a-SiOCN containing 11 at.% H (Si₄₀O₄₀N₁₈C₁₀H₁₄ cell), reaction Si-N + H2S → Si-SH + H-N of one molecule with one Si-N bond, at one 1.75 Å bond picked for a low product, with the attacked Si bonded to 2 O and 2 N, and the leaving N to 3 Si at angles of 125° and 126° to the bond, with the molecule beside it, before it reacts / r2SCAN+rVV10 (remark: the glass is a bond-switching model) / interatomic distance from the attacked Si center to the leaving-group N: 1.75 Å / Si(attacked)–S(molecule) distance: 4.55 Å / S(molecule)–H(transferred) distance: 1.35 Å / distance d(N–H) between the leaving and transferred atoms: 4.29 Å